| Formula | Symmetry | Functional | Result |
|---|---|---|---|
| ScHf3Zn8 | P3m1 | r²SCAN | 3d-projected local density of states at the Fermi level per eV per scandium atom 1.48; 5d-projected local density of states at the Fermi level per eV per hafnium atom 1.33; 3d-projected local density of states at the Fermi level per eV per zinc atom 0.019 |
| SrPd2In4 | Pnma | r²SCAN | 4d-projected local density of states at the Fermi level per eV per strontium atom 0.43; 4d-projected local density of states at the Fermi level per eV per palladium atom 0.18; 5s-projected local density of states at the Fermi level per eV per indium atom 0.074; 5p-projected local density of states at the Fermi level per eV per indium atom 0.37 |
| CaLa3Al8 | R3m | r²SCAN | 3d-projected local density of states at the Fermi level per eV per calcium atom 0.51; 5d-projected local density of states at the Fermi level per eV per lanthanum atom 0.99; 4f-projected local density of states at the Fermi level per eV per lanthanum atom 0.12; 3p-projected local density of states at the Fermi level per eV per aluminum atom 0.45 |
| Sc4Ir3Pt | R-3m | r²SCAN | 3d-projected local density of states at the Fermi level per eV per scandium atom 0.28; 5d-projected local density of states at the Fermi level per eV per iridium atom 0.56; 5d-projected local density of states at the Fermi level per eV per platinum atom 0.53 |